Simulation summary

Task: estimate the r²SCAN result for a Ga atom (bonded to 4 O; to 5 O without the defect; 2.22 Å from the defect) at an O vacancy (charge 0; the missing O was bonded to 3 In and 1 Ga; nearest metals In at 2.2 Å, Ga at 2.2 Å, In at 2.4 Å, In at 2.8 Å and In at 3.0 Å) in a-InGaZnO<sub>4</sub> (low density, 5.53 g/cc) (remark: not checked against measurements; a learned potential made the glass; with the core hole its sign may differ).
Answer: initial-state Ga 1s binding-energy shift (relative to its element's mean in the defect-free film) 0.08 eV and initial-state Ga 1s binding-energy shift (relative to the same atom without the defect) 0.44 eV